Relaxed structures from a DFT study of the etch step *NH2 + *NH → *N + NH3(g) (NH3 forming from NH2 and a neighbouring NH; once the site has reacted with 3 HCl) on bare ZrN(100)

They can include metastable forms and reference structures, such as a clean host or a free molecule. Learned potentials proposed many of the starting structures, and made any amorphous part.

A slab (Cl2H2N52Zr52), relaxed in r2SCAN+rVV10 with the first 52 atoms held:
108
Lattice="11.6696 0 0 0 11.6696 0 0 0 22.5" pbc="T T F"
N 0 0 6
Zr 2.244 0.449 6
N 4.488 0.898 6
Zr 6.732 1.347 6
N 8.977 1.795 6
Zr 11.221 2.244 6
N 1.795 2.693 6
Zr 4.04 3.142 6
N 6.284 3.591 6
Zr 8.528 4.04 6
N 10.772 4.488 6
Zr 1.347 4.937 6
N 3.591 5.386 6
Zr 5.835 5.835 6
N 8.079 6.284 6
Zr 10.323 6.732 6
N 0.898 7.181 6
Zr 3.142 7.63 6
N 5.386 8.079 6
Zr 7.63 8.528 6
N 9.874 8.977 6
Zr 0.449 9.425 6
N 2.693 9.874 6
Zr 4.937 10.323 6
N 7.181 10.772 6
Zr 9.425 11.221 6
Zr 0 0 8.289
N 2.244 0.449 8.289
Zr 4.488 0.898 8.289
N 6.732 1.347 8.289
Zr 8.977 1.795 8.289
N 11.221 2.244 8.289
Zr 1.795 2.693 8.289
N 4.04 3.142 8.289
Zr 6.284 3.591 8.289
N 8.528 4.04 8.289
Zr 10.772 4.488 8.289
N 1.347 4.937 8.289
Zr 3.591 5.386 8.289
N 5.835 5.835 8.289
Zr 8.079 6.284 8.289
N 10.323 6.732 8.289
Zr 0.898 7.181 8.289
N 3.142 7.63 8.289
Zr 5.386 8.079 8.289
N 7.63 8.528 8.289
Zr 9.874 8.977 8.289
N 0.449 9.425 8.289
Zr 2.693 9.874 8.289
N 4.937 10.323 8.289
Zr 7.181 10.772 8.289
N 9.425 11.221 8.289
N 11.666 0.015 10.632
Zr 2.224 0.421 10.605
N 4.471 0.898 10.608
Zr 6.716 1.358 10.569
N 8.968 1.799 10.604
Zr 11.213 2.232 10.575
N 1.788 2.689 10.62
Zr 4.032 3.151 10.555
N 6.278 3.596 10.611
Zr 8.527 4.061 10.566
N 10.788 4.495 10.618
Zr 1.369 4.95 10.564
N 3.596 5.379 10.646
Zr 5.824 5.823 10.557
N 8.081 6.299 10.612
Zr 10.347 6.76 10.603
N 0.908 7.169 10.649
Zr 3.128 7.614 10.564
N 5.394 8.078 10.618
Zr 7.66 8.537 10.566
N 9.869 8.98 10.629
Zr 0.445 9.429 10.608
N 2.7 9.858 10.64
Zr 4.908 10.318 10.559
N 7.174 10.774 10.604
Zr 9.45 11.211 10.565
Zr 7.143 10.802 12.748
Zr 4.449 0.885 12.768
Zr 8.945 1.824 12.752
Zr 1.794 2.671 12.779
N 4.049 3.127 12.83
Zr 6.282 3.594 12.774
Zr 10.759 4.516 12.775
N 5.864 5.831 12.84
Zr 8.121 6.293 12.774
N 3.237 7.56 12.757
Zr 5.399 8.054 12.763
N 9.291 11.312 12.778
Zr 11.611 0.045 12.904
N 6.707 1.363 12.902
N 11.208 2.238 12.896
N 8.514 4.05 12.916
N 1.353 4.942 12.852
Zr 0.955 7.105 12.888
N 7.651 8.543 12.887
Zr 9.823 9.019 12.901
Zr 2.775 9.857 12.88
N 4.924 10.304 12.896
N 2.205 0.425 12.955
Zr 3.62 5.376 12.979
N 10.353 6.774 12.961
N 10.889 10.25 14.516
Cl 1.73 8.629 14.998
H 10.172 10.722 15.063
H 11.549 9.817 15.154
Cl 3.681 5.264 15.452

A slab (Cl2H2N52Zr52), relaxed in r2SCAN+rVV10 with the first 52 atoms held:
108
Lattice="11.6696 0 0 0 11.6696 0 0 0 22.5" pbc="T T F"
N 0 0 6
Zr 2.244 0.449 6
N 4.488 0.898 6
Zr 6.732 1.347 6
N 8.977 1.795 6
Zr 11.221 2.244 6
N 1.795 2.693 6
Zr 4.04 3.142 6
N 6.284 3.591 6
Zr 8.528 4.04 6
N 10.772 4.488 6
Zr 1.347 4.937 6
N 3.591 5.386 6
Zr 5.835 5.835 6
N 8.079 6.284 6
Zr 10.323 6.732 6
N 0.898 7.181 6
Zr 3.142 7.63 6
N 5.386 8.079 6
Zr 7.63 8.528 6
N 9.874 8.977 6
Zr 0.449 9.425 6
N 2.693 9.874 6
Zr 4.937 10.323 6
N 7.181 10.772 6
Zr 9.425 11.221 6
Zr 0 0 8.289
N 2.244 0.449 8.289
Zr 4.488 0.898 8.289
N 6.732 1.347 8.289
Zr 8.977 1.795 8.289
N 11.221 2.244 8.289
Zr 1.795 2.693 8.289
N 4.04 3.142 8.289
Zr 6.284 3.591 8.289
N 8.528 4.04 8.289
Zr 10.772 4.488 8.289
N 1.347 4.937 8.289
Zr 3.591 5.386 8.289
N 5.835 5.835 8.289
Zr 8.079 6.284 8.289
N 10.323 6.732 8.289
Zr 0.898 7.181 8.289
N 3.142 7.63 8.289
Zr 5.386 8.079 8.289
N 7.63 8.528 8.289
Zr 9.874 8.977 8.289
N 0.449 9.425 8.289
Zr 2.693 9.874 8.289
N 4.937 10.323 8.289
Zr 7.181 10.772 8.289
N 9.425 11.221 8.289
N 11.664 0.003 10.635
Zr 2.227 0.412 10.569
N 4.482 0.901 10.605
Zr 6.746 1.352 10.57
N 8.994 1.783 10.615
Zr 11.229 2.221 10.571
N 1.799 2.696 10.614
Zr 4.051 3.148 10.566
N 6.288 3.595 10.601
Zr 8.525 4.042 10.572
N 10.779 4.488 10.618
Zr 1.346 4.971 10.552
N 3.586 5.398 10.61
Zr 5.833 5.834 10.569
N 8.085 6.292 10.614
Zr 10.338 6.761 10.58
N 0.888 7.176 10.639
Zr 3.101 7.646 10.578
N 5.379 8.087 10.622
Zr 7.654 8.532 10.556
N 9.866 8.969 10.642
Zr 0.441 9.415 10.613
N 2.699 9.866 10.635
Zr 4.915 10.331 10.572
N 7.183 10.767 10.617
Zr 9.455 11.194 10.58
N 2.311 0.552 12.815
Zr 4.504 0.918 12.757
Zr 8.978 1.782 12.775
Zr 1.814 2.715 12.756
Zr 6.294 3.596 12.772
Zr 10.748 4.483 12.771
N 1.346 4.915 12.84
Zr 3.609 5.405 12.769
Zr 8.079 6.259 12.773
Zr 5.376 8.077 12.771
N 7.603 8.517 12.835
Zr 7.185 10.793 12.772
Zr 0.024 0.034 12.898
N 6.735 1.357 12.917
N 11.229 2.22 12.891
N 4.053 3.152 12.896
N 8.524 4.028 12.915
N 5.838 5.832 12.911
N 10.313 6.715 12.868
N 3.152 7.653 12.866
Zr 2.719 9.91 12.899
N 4.918 10.323 12.897
N 9.435 11.229 12.867
Zr 0.921 7.033 12.99
Zr 9.723 8.941 12.991
N 1.14 10.46 14.462
H 0.662 9.739 14.999
H 1.562 11.094 15.143
Cl 1.08 7.067 15.447
Cl 9.695 9.093 15.448

A slab (Cl2H2N52Zr52), relaxed in r2SCAN+rVV10 with the first 52 atoms held:
108
Lattice="11.6696 0 0 0 11.6696 0 0 0 22.5" pbc="T T F"
N 0 0 6
Zr 2.244 0.449 6
N 4.488 0.898 6
Zr 6.732 1.347 6
N 8.977 1.795 6
Zr 11.221 2.244 6
N 1.795 2.693 6
Zr 4.04 3.142 6
N 6.284 3.591 6
Zr 8.528 4.04 6
N 10.772 4.488 6
Zr 1.347 4.937 6
N 3.591 5.386 6
Zr 5.835 5.835 6
N 8.079 6.284 6
Zr 10.323 6.732 6
N 0.898 7.181 6
Zr 3.142 7.63 6
N 5.386 8.079 6
Zr 7.63 8.528 6
N 9.874 8.977 6
Zr 0.449 9.425 6
N 2.693 9.874 6
Zr 4.937 10.323 6
N 7.181 10.772 6
Zr 9.425 11.221 6
Zr 0 0 8.289
N 2.244 0.449 8.289
Zr 4.488 0.898 8.289
N 6.732 1.347 8.289
Zr 8.977 1.795 8.289
N 11.221 2.244 8.289
Zr 1.795 2.693 8.289
N 4.04 3.142 8.289
Zr 6.284 3.591 8.289
N 8.528 4.04 8.289
Zr 10.772 4.488 8.289
N 1.347 4.937 8.289
Zr 3.591 5.386 8.289
N 5.835 5.835 8.289
Zr 8.079 6.284 8.289
N 10.323 6.732 8.289
Zr 0.898 7.181 8.289
N 3.142 7.63 8.289
Zr 5.386 8.079 8.289
N 7.63 8.528 8.289
Zr 9.874 8.977 8.289
N 0.449 9.425 8.289
Zr 2.693 9.874 8.289
N 4.937 10.323 8.289
Zr 7.181 10.772 8.289
N 9.425 11.221 8.289
N 0.001 0.013 10.632
Zr 2.232 0.424 10.565
N 4.489 0.908 10.605
Zr 6.751 1.346 10.569
N 8.995 1.788 10.616
Zr 11.226 2.235 10.563
N 1.798 2.702 10.617
Zr 4.048 3.159 10.565
N 6.296 3.596 10.611
Zr 8.543 4.033 10.556
N 10.774 4.476 10.644
Zr 1.323 4.961 10.553
N 3.57 5.398 10.608
Zr 5.822 5.839 10.564
N 8.078 6.279 10.618
Zr 10.335 6.729 10.565
N 0.889 7.175 10.645
Zr 3.113 7.65 10.609
N 5.383 8.089 10.609
Zr 7.639 8.528 10.57
N 9.864 8.961 10.644
Zr 0.45 9.428 10.608
N 2.704 9.877 10.631
Zr 4.922 10.331 10.574
N 7.184 10.765 10.606
Zr 9.454 11.202 10.602
N 2.33 0.589 12.776
Zr 4.516 0.929 12.753
Zr 8.982 1.757 12.781
N 11.24 2.208 12.825
Zr 1.825 2.734 12.758
Zr 6.28 3.594 12.768
N 8.506 4.021 12.84
N 1.337 4.958 12.842
Zr 3.593 5.431 12.77
Zr 8.068 6.261 12.767
N 10.259 6.63 12.758
Zr 5.36 8.079 12.776
Zr 7.211 10.78 12.773
Zr 0.04 0.049 12.898
N 6.739 1.362 12.917
N 4.051 3.167 12.9
N 5.837 5.83 12.91
Zr 0.869 7.096 12.889
N 7.634 8.514 12.894
Zr 9.796 8.928 12.882
Zr 2.735 9.931 12.903
N 4.924 10.337 12.894
Zr 10.737 4.47 12.97
N 3.11 7.672 12.963
N 9.467 11.196 12.957
N 1.275 10.653 14.513
Cl 11.234 8.202 14.999
H 1.74 11.374 15.063
H 0.832 10 15.151
Cl 10.769 4.328 15.443

A slab (Cl3H3N52Zr52), relaxed in r2SCAN+rVV10 with the first 52 atoms held:
110
Lattice="11.6696 0 0 0 11.6696 0 0 0 22.5" pbc="T T F"
N 0 0 6
Zr 2.244 0.449 6
N 4.488 0.898 6
Zr 6.732 1.347 6
N 8.977 1.795 6
Zr 11.221 2.244 6
N 1.795 2.693 6
Zr 4.04 3.142 6
N 6.284 3.591 6
Zr 8.528 4.04 6
N 10.772 4.488 6
Zr 1.347 4.937 6
N 3.591 5.386 6
Zr 5.835 5.835 6
N 8.079 6.284 6
Zr 10.323 6.732 6
N 0.898 7.181 6
Zr 3.142 7.63 6
N 5.386 8.079 6
Zr 7.63 8.528 6
N 9.874 8.977 6
Zr 0.449 9.425 6
N 2.693 9.874 6
Zr 4.937 10.323 6
N 7.181 10.772 6
Zr 9.425 11.221 6
Zr 0 0 8.289
N 2.244 0.449 8.289
Zr 4.488 0.898 8.289
N 6.732 1.347 8.289
Zr 8.977 1.795 8.289
N 11.221 2.244 8.289
Zr 1.795 2.693 8.289
N 4.04 3.142 8.289
Zr 6.284 3.591 8.289
N 8.528 4.04 8.289
Zr 10.772 4.488 8.289
N 1.347 4.937 8.289
Zr 3.591 5.386 8.289
N 5.835 5.835 8.289
Zr 8.079 6.284 8.289
N 10.323 6.732 8.289
Zr 0.898 7.181 8.289
N 3.142 7.63 8.289
Zr 5.386 8.079 8.289
N 7.63 8.528 8.289
Zr 9.874 8.977 8.289
N 0.449 9.425 8.289
Zr 2.693 9.874 8.289
N 4.937 10.323 8.289
Zr 7.181 10.772 8.289
N 9.425 11.221 8.289
Zr 8.55 4.033 10.541
N 11.668 0.014 10.645
Zr 2.231 0.443 10.555
N 4.484 0.907 10.602
Zr 6.745 1.344 10.58
N 9.004 1.789 10.614
Zr 11.252 2.243 10.57
Zr 4.027 3.15 10.557
N 6.291 3.599 10.608
N 10.772 4.477 10.641
Zr 1.325 4.944 10.553
N 3.573 5.395 10.608
Zr 5.823 5.842 10.559
N 8.079 6.276 10.61
Zr 10.336 6.726 10.554
N 0.89 7.168 10.641
Zr 3.11 7.646 10.603
N 5.38 8.09 10.604
Zr 7.639 8.528 10.563
N 9.864 8.96 10.638
Zr 0.45 9.427 10.609
N 2.704 9.883 10.646
Zr 4.921 10.333 10.578
N 7.187 10.762 10.594
Zr 9.453 11.2 10.598
N 1.804 2.705 10.662
Zr 4.615 0.944 12.75
N 10.257 6.639 12.742
N 2.348 0.561 12.77
Zr 8.956 1.769 12.778
N 11.238 2.21 12.814
N 4.076 3.178 12.82
Zr 6.291 3.611 12.761
N 8.502 4.023 12.814
Zr 3.606 5.449 12.77
Zr 8.068 6.259 12.76
Zr 5.379 8.074 12.773
Zr 7.225 10.774 12.769
Zr 11.626 0.027 12.899
N 6.753 1.371 12.945
Zr 1.821 2.837 12.917
N 1.334 4.959 12.862
N 5.84 5.832 12.907
Zr 0.854 7.085 12.887
N 7.633 8.511 12.892
Zr 9.791 8.91 12.878
Zr 2.74 9.851 12.903
N 4.918 10.332 12.888
Zr 10.713 4.474 12.98
N 3.117 7.671 12.969
N 9.471 11.197 12.96
H 2.287 0.644 13.791
N 1.249 10.608 14.483
Cl 11.204 8.163 15.003
H 0.768 9.898 15.029
H 1.609 11.281 15.164
Cl 2.122 2.272 15.371
Cl 10.521 4.444 15.422

A slab (Cl3H3N52Zr52), relaxed in r2SCAN+rVV10 with the first 52 atoms held:
110
Lattice="11.6696 0 0 0 11.6696 0 0 0 22.5" pbc="T T F"
N 0 0 6
Zr 2.244 0.449 6
N 4.488 0.898 6
Zr 6.732 1.347 6
N 8.977 1.795 6
Zr 11.221 2.244 6
N 1.795 2.693 6
Zr 4.04 3.142 6
N 6.284 3.591 6
Zr 8.528 4.04 6
N 10.772 4.488 6
Zr 1.347 4.937 6
N 3.591 5.386 6
Zr 5.835 5.835 6
N 8.079 6.284 6
Zr 10.323 6.732 6
N 0.898 7.181 6
Zr 3.142 7.63 6
N 5.386 8.079 6
Zr 7.63 8.528 6
N 9.874 8.977 6
Zr 0.449 9.425 6
N 2.693 9.874 6
Zr 4.937 10.323 6
N 7.181 10.772 6
Zr 9.425 11.221 6
Zr 0 0 8.289
N 2.244 0.449 8.289
Zr 4.488 0.898 8.289
N 6.732 1.347 8.289
Zr 8.977 1.795 8.289
N 11.221 2.244 8.289
Zr 1.795 2.693 8.289
N 4.04 3.142 8.289
Zr 6.284 3.591 8.289
N 8.528 4.04 8.289
Zr 10.772 4.488 8.289
N 1.347 4.937 8.289
Zr 3.591 5.386 8.289
N 5.835 5.835 8.289
Zr 8.079 6.284 8.289
N 10.323 6.732 8.289
Zr 0.898 7.181 8.289
N 3.142 7.63 8.289
Zr 5.386 8.079 8.289
N 7.63 8.528 8.289
Zr 9.874 8.977 8.289
N 0.449 9.425 8.289
Zr 2.693 9.874 8.289
N 4.937 10.323 8.289
Zr 7.181 10.772 8.289
N 9.425 11.221 8.289
Zr 8.544 4.033 10.55
N 0.004 0.017 10.643
Zr 2.247 0.433 10.562
N 4.493 0.908 10.65
Zr 6.737 1.343 10.563
N 8.991 1.787 10.613
Zr 11.234 2.233 10.567
N 1.801 2.703 10.619
Zr 4.049 3.135 10.563
N 6.294 3.596 10.611
N 10.771 4.477 10.635
Zr 1.325 4.957 10.556
N 3.575 5.39 10.601
Zr 5.822 5.84 10.559
N 8.076 6.276 10.609
Zr 10.332 6.728 10.556
N 0.886 7.176 10.633
Zr 3.111 7.651 10.603
N 5.379 8.099 10.609
Zr 7.639 8.527 10.564
N 9.863 8.959 10.637
Zr 0.449 9.431 10.605
N 2.705 9.879 10.642
Zr 4.918 10.351 10.573
N 7.182 10.765 10.602
Zr 9.449 11.2 10.602
N 10.255 6.634 12.746
N 2.311 0.598 12.794
Zr 8.967 1.767 12.777
N 11.243 2.205 12.823
Zr 1.812 2.834 12.754
N 4.055 3.184 12.839
Zr 6.283 3.623 12.767
N 8.505 4.024 12.838
Zr 3.597 5.454 12.763
Zr 8.066 6.26 12.761
Zr 5.378 8.067 12.771
N 4.923 10.325 12.839
Zr 7.231 10.766 12.772
Zr 11.63 0.027 12.898
Zr 4.623 0.941 12.913
N 6.749 1.369 12.899
N 1.336 4.97 12.861
N 5.839 5.833 12.911
Zr 0.854 7.086 12.883
N 7.63 8.511 12.892
Zr 9.788 8.912 12.881
Zr 2.74 9.847 12.902
Zr 10.72 4.474 12.969
N 3.115 7.678 12.97
N 9.466 11.194 12.969
H 2.405 0.553 13.814
N 1.232 10.605 14.481
Cl 11.187 8.161 15.006
H 0.744 9.893 15.018
H 1.7 11.193 15.175
Cl 4.135 0.875 15.394
Cl 10.736 4.35 15.428

A slab (Cl3N51Zr52), relaxed in r2SCAN+rVV10 with the first 52 atoms held:
106
Lattice="11.6696 0 0 0 11.6696 0 0 0 22.5" pbc="T T F"
N 0 0 6
Zr 2.244 0.449 6
N 4.488 0.898 6
Zr 6.732 1.347 6
N 8.977 1.795 6
Zr 11.221 2.244 6
N 1.795 2.693 6
Zr 4.04 3.142 6
N 6.284 3.591 6
Zr 8.528 4.04 6
N 10.772 4.488 6
Zr 1.347 4.937 6
N 3.591 5.386 6
Zr 5.835 5.835 6
N 8.079 6.284 6
Zr 10.323 6.732 6
N 0.898 7.181 6
Zr 3.142 7.63 6
N 5.386 8.079 6
Zr 7.63 8.528 6
N 9.874 8.977 6
Zr 0.449 9.425 6
N 2.693 9.874 6
Zr 4.937 10.323 6
N 7.181 10.772 6
Zr 9.425 11.221 6
Zr 0 0 8.289
N 2.244 0.449 8.289
Zr 4.488 0.898 8.289
N 6.732 1.347 8.289
Zr 8.977 1.795 8.289
N 11.221 2.244 8.289
Zr 1.795 2.693 8.289
N 4.04 3.142 8.289
Zr 6.284 3.591 8.289
N 8.528 4.04 8.289
Zr 10.772 4.488 8.289
N 1.347 4.937 8.289
Zr 3.591 5.386 8.289
N 5.835 5.835 8.289
Zr 8.079 6.284 8.289
N 10.323 6.732 8.289
Zr 0.898 7.181 8.289
N 3.142 7.63 8.289
Zr 5.386 8.079 8.289
N 7.63 8.528 8.289
Zr 9.874 8.977 8.289
N 0.449 9.425 8.289
Zr 2.693 9.874 8.289
N 4.937 10.323 8.289
Zr 7.181 10.772 8.289
N 9.425 11.221 8.289
Zr 4.913 10.331 10.546
N 0.008 0.024 10.618
Zr 2.247 0.43 10.567
Zr 6.719 1.347 10.575
N 8.972 1.794 10.617
Zr 11.208 2.254 10.559
N 1.788 2.695 10.632
Zr 4.042 3.13 10.577
N 6.291 3.588 10.624
Zr 8.541 4.042 10.564
Zr 1.329 4.951 10.556
N 3.575 5.382 10.615
Zr 5.83 5.822 10.567
N 8.083 6.282 10.621
Zr 10.341 6.735 10.586
N 0.902 7.174 10.618
Zr 3.125 7.647 10.605
N 5.392 8.086 10.616
Zr 7.645 8.523 10.56
N 9.867 8.968 10.607
Zr 0.461 9.427 10.566
N 2.705 9.882 10.642
N 7.174 10.765 10.611
Zr 9.442 11.213 10.585
N 4.481 0.893 10.665
N 10.774 4.49 10.652
N 4.982 10.285 12.747
Zr 11.644 0.054 12.809
N 2.186 0.488 12.794
Zr 8.973 1.774 12.777
N 11.222 2.218 12.828
Zr 1.797 2.692 12.779
Zr 6.268 3.582 12.783
N 8.509 4.027 12.847
N 1.351 4.96 12.83
Zr 3.596 5.411 12.772
Zr 8.096 6.279 12.779
Zr 0.921 7.132 12.827
Zr 5.378 8.056 12.768
Zr 9.819 8.97 12.81
Zr 7.194 10.776 12.766
Zr 4.461 0.883 12.911
N 6.714 1.347 12.907
N 4.033 3.141 12.911
N 5.85 5.82 12.906
N 10.322 6.728 12.887
N 7.645 8.524 12.877
Zr 2.807 9.93 12.931
N 9.412 11.224 12.938
Zr 10.76 4.505 12.978
N 3.158 7.65 12.963
Cl 0.366 9.44 14.502
Cl 3.776 11.395 15.221
Cl 10.817 4.408 15.451

A slab (Cl3N51Zr52), relaxed in r2SCAN+rVV10 with the first 52 atoms held:
106
Lattice="11.6696 0 0 0 11.6696 0 0 0 22.5" pbc="T T F"
N 0 0 6
Zr 2.244 0.449 6
N 4.488 0.898 6
Zr 6.732 1.347 6
N 8.977 1.795 6
Zr 11.221 2.244 6
N 1.795 2.693 6
Zr 4.04 3.142 6
N 6.284 3.591 6
Zr 8.528 4.04 6
N 10.772 4.488 6
Zr 1.347 4.937 6
N 3.591 5.386 6
Zr 5.835 5.835 6
N 8.079 6.284 6
Zr 10.323 6.732 6
N 0.898 7.181 6
Zr 3.142 7.63 6
N 5.386 8.079 6
Zr 7.63 8.528 6
N 9.874 8.977 6
Zr 0.449 9.425 6
N 2.693 9.874 6
Zr 4.937 10.323 6
N 7.181 10.772 6
Zr 9.425 11.221 6
Zr 0 0 8.289
N 2.244 0.449 8.289
Zr 4.488 0.898 8.289
N 6.732 1.347 8.289
Zr 8.977 1.795 8.289
N 11.221 2.244 8.289
Zr 1.795 2.693 8.289
N 4.04 3.142 8.289
Zr 6.284 3.591 8.289
N 8.528 4.04 8.289
Zr 10.772 4.488 8.289
N 1.347 4.937 8.289
Zr 3.591 5.386 8.289
N 5.835 5.835 8.289
Zr 8.079 6.284 8.289
N 10.323 6.732 8.289
Zr 0.898 7.181 8.289
N 3.142 7.63 8.289
Zr 5.386 8.079 8.289
N 7.63 8.528 8.289
Zr 9.874 8.977 8.289
N 0.449 9.425 8.289
Zr 2.693 9.874 8.289
N 4.937 10.323 8.289
Zr 7.181 10.772 8.289
N 9.425 11.221 8.289
Zr 6.73 1.344 10.544
Zr 4.93 10.335 10.541
N 11.667 0.022 10.604
Zr 2.242 0.431 10.606
N 8.98 1.798 10.629
Zr 11.224 2.25 10.556
N 1.796 2.693 10.628
Zr 4.043 3.126 10.577
N 6.295 3.589 10.626
Zr 8.548 4.051 10.563
Zr 1.331 4.938 10.558
N 3.58 5.373 10.613
Zr 5.833 5.831 10.561
N 8.079 6.293 10.62
Zr 10.334 6.739 10.59
N 0.894 7.165 10.609
Zr 3.122 7.629 10.599
N 5.388 8.088 10.615
Zr 7.637 8.541 10.571
N 9.857 8.968 10.615
Zr 0.439 9.426 10.555
N 2.708 9.87 10.6
Zr 9.436 11.21 10.607
N 4.49 0.89 10.672
N 10.777 4.487 10.652
N 7.173 10.776 10.666
N 4.887 10.269 12.739
Zr 11.658 0.052 12.81
N 6.764 1.411 12.751
Zr 8.988 1.784 12.78
N 11.231 2.22 12.828
Zr 1.814 2.671 12.789
Zr 6.281 3.598 12.771
N 8.517 4.036 12.849
N 1.355 4.947 12.83
Zr 3.597 5.405 12.77
Zr 8.094 6.287 12.778
Zr 0.913 7.114 12.816
Zr 5.364 8.059 12.767
Zr 9.797 8.98 12.822
Zr 2.745 9.877 12.803
Zr 4.498 0.871 12.907
N 4.059 3.137 12.909
N 5.848 5.825 12.901
N 10.319 6.733 12.891
N 3.142 7.626 12.949
N 7.626 8.542 12.888
Zr 7.162 10.805 12.891
N 2.261 0.449 12.953
Zr 10.765 4.503 12.979
N 9.397 11.236 12.96
Cl 0.418 9.435 14.499
Cl 5.8 0.003 15.183
Cl 10.837 4.409 15.452

A slab (Cl3N51Zr52), relaxed in r2SCAN+rVV10 with the first 52 atoms held:
106
Lattice="11.6696 0 0 0 11.6696 0 0 0 22.5" pbc="T T F"
N 0 0 6
Zr 2.244 0.449 6
N 4.488 0.898 6
Zr 6.732 1.347 6
N 8.977 1.795 6
Zr 11.221 2.244 6
N 1.795 2.693 6
Zr 4.04 3.142 6
N 6.284 3.591 6
Zr 8.528 4.04 6
N 10.772 4.488 6
Zr 1.347 4.937 6
N 3.591 5.386 6
Zr 5.835 5.835 6
N 8.079 6.284 6
Zr 10.323 6.732 6
N 0.898 7.181 6
Zr 3.142 7.63 6
N 5.386 8.079 6
Zr 7.63 8.528 6
N 9.874 8.977 6
Zr 0.449 9.425 6
N 2.693 9.874 6
Zr 4.937 10.323 6
N 7.181 10.772 6
Zr 9.425 11.221 6
Zr 0 0 8.289
N 2.244 0.449 8.289
Zr 4.488 0.898 8.289
N 6.732 1.347 8.289
Zr 8.977 1.795 8.289
N 11.221 2.244 8.289
Zr 1.795 2.693 8.289
N 4.04 3.142 8.289
Zr 6.284 3.591 8.289
N 8.528 4.04 8.289
Zr 10.772 4.488 8.289
N 1.347 4.937 8.289
Zr 3.591 5.386 8.289
N 5.835 5.835 8.289
Zr 8.079 6.284 8.289
N 10.323 6.732 8.289
Zr 0.898 7.181 8.289
N 3.142 7.63 8.289
Zr 5.386 8.079 8.289
N 7.63 8.528 8.289
Zr 9.874 8.977 8.289
N 0.449 9.425 8.289
Zr 2.693 9.874 8.289
N 4.937 10.323 8.289
Zr 7.181 10.772 8.289
N 9.425 11.221 8.289
N 0.011 0.015 10.607
Zr 2.257 0.435 10.586
Zr 6.712 1.341 10.559
N 8.969 1.793 10.614
Zr 11.219 2.234 10.561
N 1.795 2.695 10.62
Zr 4.048 3.121 10.561
N 6.281 3.596 10.63
Zr 8.526 4.04 10.572
N 10.777 4.483 10.606
Zr 1.35 4.948 10.566
N 3.591 5.382 10.628
Zr 5.828 5.85 10.559
N 8.077 6.289 10.619
Zr 10.333 6.75 10.599
N 0.909 7.171 10.605
Zr 3.144 7.648 10.584
Zr 7.615 8.522 10.557
N 9.849 8.974 10.603
Zr 0.451 9.425 10.557
N 2.709 9.878 10.621
Zr 4.927 10.325 10.562
N 7.177 10.767 10.629
Zr 9.441 11.212 10.599
N 4.488 0.89 10.658
N 5.385 8.086 10.655
Zr 11.645 0.058 12.807
N 6.735 1.358 12.843
Zr 8.983 1.775 12.772
Zr 1.803 2.677 12.775
N 4.046 3.159 12.843
Zr 6.287 3.584 12.78
Zr 10.763 4.508 12.77
Zr 3.586 5.408 12.777
N 5.842 5.815 12.841
Zr 8.1 6.285 12.779
Zr 0.903 7.119 12.807
N 7.653 8.532 12.825
Zr 9.817 8.964 12.809
Zr 2.754 9.887 12.826
N 4.921 10.321 12.803
Zr 7.193 10.781 12.785
N 2.238 0.451 12.886
N 11.227 2.235 12.881
N 8.516 4.027 12.905
N 1.349 4.946 12.885
N 3.147 7.631 12.891
N 9.412 11.22 12.949
Zr 4.471 0.903 12.991
N 10.318 6.727 12.951
Zr 5.377 8.062 12.984
Cl 0.441 9.428 14.494
Cl 5.493 8.081 15.444
Cl 4.527 0.921 15.454
